First-principles data

Within harmonic transition-state theory on RPBE//rev-vdW-DF2, RhCl(PF3)2* → RhCl(PF3)* + PF3* on Rh(111) precovered with 5.1 H atoms/nm² (1.57 nm² of surface per periodic cell) (remark: may be too fast, as any rise to the separated fragments isn't counted) is found to have a log10 of the reactive sticking coefficient at 300 °C, neglecting site blocking by the layer of 0.0.
The hydrogen–hydrogen complex (H_i–H_i) in alpha-GaN (most stable geometry for each charge state) was studied in DD-r2SCAN (remark: not checked against measurements), where its minimum principal component of the elastic dipole tensor for q = 0 (positive = expansive) equals 5.3 eV, its intermediate principal elastic dipole component, charge 0 (sign convention: positive = expansive) equals 6.8 eV and its maximum eigenvalue of the elastic dipole tensor P_ij for q = 0 (positive = expansive) equals 6.8 eV.
Ga on Si's site next to interstitial H in α-quartz SiO2 (P3221) (charge 0, atom: O with 1 H at 0.98 Å, 1 Si at 1.68 Å and 1 Ga at 1.99 Å, 1.0 Å from the defect) was studied in r2SCAN ΔSCF (remark: such values missed their lab check), where its change in oxygen 1s binding energy from its perfect-crystal value equals 1.75 eV, its initial-state term of ΔE_B(O 1s) (defective minus perfect crystal) equals 1.72 eV and its final-state relaxation contribution to the O 1s BE shift from the perfect-lattice value equals 0.03 eV.
The reaction [C5H7O2]* + RuCp2 → C5H5* + [C5H7O2]Ru(C5H5) (RuCp2 = bis(cyclopentadienyl)ruthenium) at a full inhibitor layer of acetylacetone (enol) (bound by Hacac + NH2* → C5H7O2* + NH3; 3.4 per nm²), less one molecule per cell, on amorphous Si3N4 with 4.3 NH2 and 4.3 NH per nm² (1.16 nm² cell) was studied in r2SCAN+rVV10 (remark: not checked against measurements; from a constrained structure, not a true saddle; its edge-sharing tetrahedra may be unusually reactive; one patch of a glass that a learned potential made; the slab has a lower form), where its saddle-point energy relative to the isolated reactants equals 5.05 eV and its barrier height measured from the adsorbed state equals 5.79 eV.
Within ωB97M-V//r2SCAN+rVV10, the reaction Al(HCOO)2* + HCOOH(g) → Al(HCOO)3* + H* (on O) at a top Al atom (originally bonded to 3 O) on bare alpha-Al2O3(0001) (simulation cell with a 1.37 nm² cross-section parallel to the surface) (remark: not checked against measurements) is found to have an energy of reaction for ligand uptake of -2.21 eV.
(110)-oriented CoAl with Al(N(CH3)2)3Cl adsorbed on its Al/Co-terminated surface was studied in optB88-vdW//rev-vdW-DF2 (remark: the same calculation in rev-vdW-DF2 missed its lab check), where its E_f [Al(s)/CH4(g)/NH3(g)/HCl(g)/H2(g) references] equals 0.97 eV.
Within RPBE//rev-vdW-DF2, the cleavage of adsorbed CH3C(CH2)(CH3)N into adsorbed CH3C(CH2)CH3 and one N adatom on the N-terminated (10-11) face of epsilon-TaN (remark: not checked against measurements) is found to have a ΔE_rxn (species adsorbed separately) of -0.23 eV.
The initial uptake of tricarbonyl(trimethylenemethane)ruthenium after the inhibitor 1,3-dimethylimidazol-2-ylidene (100 Pa; a layer with a one-molecule gap in each cell wherever it stays) on bare Ru(0001) vs. methylated amorphous SiO2 standing in for SiOCH, σ(Si-CH3) = 2.8 nm⁻², σ(OH) = 1.4 nm⁻² (gas-phase precursor at a pressure of 10 Pa) was studied in transition-state theory on optB88-vdW//r2SCAN+rVV10 (no better than guessing on published processes) (remark: r2SCAN+rVV10 missed its lab check on sticking probabilities; first steps on ideal surfaces, not a film's selectivity; one patch of a glass that a learned potential made; the limits are for a further step that takes 1 s or no time; the slab may have a lower form; this approach missed its lab check on selectivity; uptake on Ru(0001) is rough; uptake on SiOCH may be too low), where its lower bound on log10(r_uptake on Ru(0001) / r_uptake on SiOCH) at 250 °C equals 0.3, its lower bound on log10(r_uptake on Ru(0001) / r_uptake on SiOCH) at 350 °C equals 0.2, its maximum log10 ratio of uptake rates, Ru(0001) over SiOCH, at 250 °C (upper bound) equals 2.0 and its maximum log10 ratio of uptake rates, Ru(0001) over SiOCH, at 350 °C (upper bound) equals 3.7.
Within DFT (r2SCAN), Al–vacancy pair on the Os sublattice in Al3Os2 (I4/mmm) (remark: not checked against measurements; uses lower magnetic states in which it wasn't relaxed) is found to have a migration volume in the basal plane of -0.6 Å³, an in-plane attempt frequency ν* (Vineyard), basal plane of 1.3 THz and a modulus of the saddle-point imaginary phonon frequency for migration perpendicular to the c axis of 2.2 THz.
Within LC-ωPBE-D3(BJ)/SMD//B3LYP-D4, Si-Si bond cleavage in Si(SiH3)2(OH)-SiH3 (a cluster model of silicon) by NH2O⁻ in aqueous solution (explicit solvation by 3 further H2O, 1 mol dm⁻³ etchant, by an associative mechanism) (remark: this method missed its lab check; the change with temperature is unreliable) is found to have a base-10 logarithm of the per-bond Eyring rate in s⁻¹ at 80 °C and an etchant concentration of 1 mol L⁻¹ of 4.6.
Within PBEsol on r2SCAN+rVV10 geometries, a wurtzite AlN(0001) capacitor with short-circuited W(110) electrodes (single-domain film of 12 cation layers, sharp interfaces, bcc W electrodes strained to the film lattice) (remark: not checked against measurements) is found to have an out-of-plane electric field E_z inside the film (negative if antiparallel to P) of 3.0 MV/cm.
An isolated 1.36 nm thick (111) slab of Pt (Fm-3m) (6-layer slab at 300 K, current in the [1-21] direction) was studied in DFT-PBEsol (remark: not checked against measurements), where its Sharvin conductance per unit width with E_F shifted by -0.2 eV equals 33.5 G₀/nm, its Sharvin conductance per unit width with E_F shifted by -0.1 eV equals 33.4 G₀/nm, its Sharvin conductance per unit width with E_F shifted by +0.1 eV equals 27.0 G₀/nm and its Sharvin conductance per unit width with E_F shifted by +0.2 eV equals 23.1 G₀/nm.
the bcc Mo(110) / one sheet of graphene / hcp Ru(0001) junction (layers from the bottom up, 17:24:18 surface unit cells, at most 2.6% strain, close-packed rows turned 5° then 29° layer by layer, zigzag rows for the sheet) was studied in r2SCAN + Landauer transport (remark: this method missed its lab check on sharp joins of pure metals; an idealized interface; a layer is distorted or partly rebuilt), where its area-specific resistance equals 2.92 fΩ m², its mean electron reflectivity seen from the lower Mo equals 76.5 %, its 1 − T̄ for electrons incident from the upper Ru (T̄ = mean transmission probability) equals 83.6 % and its area-normalized Landauer conductance equals 0.2744 ×10¹⁵ S/m².
Boron substituting for silicon (BSi) in 4H-SiC (4H, Si(h) site, q = -1) was studied in hybrid DFT (HSE06), where its B self-force constant along the softest principal axis equals 16.2 eV/Å², its B self-force constant in the principal direction of intermediate stiffness equals 16.9 eV/Å² and its on-site spring constant k_max of boron in the direction of greatest stiffness equals 16.9 eV/Å².
scandium-doped tetragonal ZrO2 (space group P42/nmc) with Sc on 6.25% of its cation sites and compensating vacancies on 1.56% of its O sites (fully relaxed Zr30Sc2O63 supercell, one special quasi-random structure) was studied in r2SCAN+rVV10, where its mean q_B(Sc) equals 2.12 e, its mean q_B(Zr) equals 2.69 e and its mean q_B(O) equals -1.35 e.
Within PBE0-D3(BJ), the gas-phase reaction Sn(allyl)2 → Sn(allyl) + allyl (remark: not checked against measurements) is found to have a bond dissociation enthalpy at 298 K of 170.8 kJ/mol and an entropy of reaction, ΔS_rxn (T = 298 K, P = 1 bar) of 172 J/(mol K).
wurtzite AlN alloyed with Sr and Hf at 8.33% and 8.33% of the cation sites, respectively (fully relaxed Al40Sr4Hf4N48 supercell, one special quasi-random structure) was studied in r2SCAN+rVV10 (remark: this method missed its lab check), where its square of the thickness-mode electromechanical coupling factor k_t equals 6.8 %.
the Hf(0001)/w-Al0.75Sc0.25N(0001)/Hf(0001) junction in short circuit (single-domain film of 8 cation layers, zigzag-chain ordering of the minority cation, hcp Hf coherently strained to the film) was studied in RPBE on r2SCAN+rVV10 geometries (remark: the same calculation in HSE06 missed its lab check; an interface reacted), where its E_C − E_F at the interface that the polarisation points away from equals 0.90 eV, its electron SBH at the interface on the head side of the polarization vector equals 1.64 eV, its hole Schottky barrier height with polarization pointing away from the interface equals 2.88 eV and its E_F − E_V at the interface that the polarisation points towards equals 2.14 eV.
interstitial carbon at an asymmetric 64° grain boundary in hexagonal close-packed ruthenium, boundary planes (8 -9 1 12)/(3 2 -5 -18) (site ranked 78 of 106 by stability with a machine-learned interatomic potential (1 = most stable), 0.8 solute atoms/nm²) was studied in DFT (r2SCAN) (remark: not checked against measurements; it moved off that site as it relaxed), where its segregation energy E_seg, referenced to the lowest-energy site in bulk Ru (negative means segregation is favorable) equals -0.72 eV.
Within r2SCAN+rVV10//rev-vdW-DF2, PF2 adsorbed on Al/Rh-terminated RhAl(110) (remark: the same calculation in rev-vdW-DF2 missed its lab check) is found to have a formation energy referenced to gas-phase HF, PH3 and H2 of -2.78 eV.
Within PBEsol + transition-state theory with r2SCAN vibrations, V on Al's site paired with one Al vacancy in Al3V (I4/mmm) (D022 structure) (remark: the same calculation in r2SCAN missed its lab check on diffusion in compounds; uses lower magnetic states in which it wasn't relaxed) is found to have a log10 D_defect (cm²/s) at 300 °C, in-plane (⊥ c) of -11.8.
Cu(acac)2 on Cu(111) (acac: acetylacetonate) was studied in rev-vdW-DF2 (remark: this method missed its lab check on binding energies), where its harmonic-oscillator adsorption free energy at 10 Pa, 200 °C equals -0.19 eV, its harmonic-oscillator adsorption free energy at 10 Pa, 300 °C equals 0.09 eV and its harmonic-oscillator adsorption free energy at 10 Pa, 400 °C equals 0.37 eV.
The recoil ejection of Si from the surface of Si(111), with one CH3 on each top Si atom (kick along the outward normal to the Si atom, which has 4 Si-Si bonds to the surface and lies 3.09 Å below the highest atom, 1.15 nm² cell at 0 K, one trajectory after a recoil of 16.5 eV) was studied in r2SCAN molecular dynamics, where its maximum restoring force F_max on Si equals 6.33 eV/Å, its vertical rise Δz of Si at maximum force equals 1.96 Å, its ejection angle from the surface normal as the Si clears the surface equals 42 degrees, its kinetic energy of Si parallel to the surface at the moment of escape equals 0.19 eV, its instantaneous kinetic energy of the substrate atoms as the Si breaks clear equals 4.75 eV and its displacement of the most displaced slab atom as the silicon atom clears the surface equals 2.26 Å.
Within PBE0-D3(BJ)//ωB97X-D3(BJ), the gas-phase dissociative electron attachment e⁻ + SiMe3Br → SiMe3 + Br⁻ (remark: not checked against measurements) is found to have a thermochemical onset at 0 K of 0.99 eV.
An In atom (bonded to 6 O; 3.90 Å from the defect) at interstitial H (charge -1; as H on metal; nearest metals Zn at 1.6 Å, Zn at 2.0 Å, Ga at 2.5 Å, In at 3.2 Å and In at 3.2 Å) in amorphous 4:2:3 indium-gallium-zinc oxide was studied in DFT (r2SCAN) (remark: such values missed their lab check, which had only other elements; a learned potential made the glass; usually not the lowest form at this charge), where its nuclear quadrupole interaction constant C_Q(¹¹⁵In) equals -253 MHz and its η (EFG) equals 0.20.
Within ωB97X-D3(BJ), the gas-phase oxidative addition Ir(EtCp) + CH4 → IrH(EtCp)(CH3) is found to have a 298 K reaction entropy at 1 bar of -157.3 J/(mol K) and a zero-point energy correction to the reaction enthalpy of 2.0 kJ/mol.
a free-standing (001) film of 12 cation layers cut from polar orthorhombic (Pca21) HfO2 (polar axis c, with 1 × (OH⁻ added on the positive face and H⁺ added on the negative face) per 26 Å² cell) was studied in r2SCAN+rVV10 (remark: not checked against measurements), where its σ_surf along the 5.01 Å cell vector (tension-positive convention) equals 2.15 N/m, its surface stress σ_s perpendicular to the 5.01 Å cell vector (negative if compressive) equals -0.37 N/m and its absolute value of the shear surface stress τ_xy with x parallel to the 5.01 Å lattice vector equals 2.67 N/m.
Within transition-state theory on HSE06-D3(BJ)//r2SCAN+rVV10, bis(ethylcyclopentadienyl)ruthenium adsorbed on AlN(0001) with three NH2 and one NH3 per four surface Al atoms (cell footprint 1.00 nm²) (remark: not checked against measurements; crowded by its periodic images; the polar slab has an unscreened field) is found to have an Arrhenius activation energy for molecular desorption (250 °C) of 0.75 eV, a log10 k_des (k_des in s⁻¹) for desorption of the intact molecule at 150 °C of 8.4, a log10 k_des (k_des in s⁻¹) for desorption of the intact molecule at 250 °C of 10.1, a log10 k_des (k_des in s⁻¹) for desorption of the intact molecule at 350 °C of 11.3 and a log10 k_des (k_des in s⁻¹) for desorption of the intact molecule at 450 °C of 12.1.
Within a collision-limit estimate on ωB97M(2)//PBE0-D3(BJ), the gas-phase reaction AsI → As + I (remark: not checked against measurements) is found to have a log10 of the upper limit to the high-pressure-limit rate constant (s⁻¹) at 200 °C of -7.4, a log10 of the upper limit to the high-pressure-limit rate constant (s⁻¹) at 300 °C of -3.6 and a log10 of the upper limit to the high-pressure-limit rate constant (s⁻¹) at 400 °C of -0.9.
interstitial O at the Si-terminated CoSi2(111)/Ta-terminated WC-type TaN(0001) coincidence interface (Γ = 1/0.86 atoms/nm², 7:12 interface supercell, twisted by 10.9°, TaN lattice strained -2.2% and -2.2%) was studied in DFT (r2SCAN) (remark: this method missed its lab check; an idealized interface, with no sites tried inside the TaN; the conductor would break within itself first), where its solute-induced change in the work of separation per solute atom in the Rice-Wang model, solute on the TaN side after fracture (negative = embrittling) equals -3.04 eV and its W_sep(segregated) − W_sep(clean) per unit area, solute on the TaN fracture surface equals -0.57 J m⁻².
an intermediate of the gas-phase ligand exchange IrF6 + Zn(C2H5)2 → Ir(C2H5)F5 + Zn(C2H5)F (quartet, whose only reacting bonds are the old Ir-F and the new Zn-F) was studied in ωB97X-D3(BJ), where its separation of the zinc and fluorine atoms between which the reaction forms a bond equals 2.03 Å and its Mayer bond index of the Zn-F bond that the reaction creates equals 0.33.
F_O in orthorhombic Hf0.5Zr0.5O2 between TiN(111) electrodes with 5.6 extra O per nm² (o-Hf0.5Zr0.5O2, interface 1, distance to outer electrode plane 7.1 Å, first shell 2 Hf + 1 Zr, 6.3×10¹³/cm²) was studied in LAK (remark: one site in one model), where its Bader electron transfer from the defect to the electrode equals 0.01 and its QTAIM atomic charge of F equals -0.82 e.